Crystal	Symmetry	Functional	Heat of formation [eV/atom]
LaO₂	Fm3̄m	DFT-r2SCAN	-2.78
Rh₃Ni₂	R3̄m	DFT-PBEsol	0.06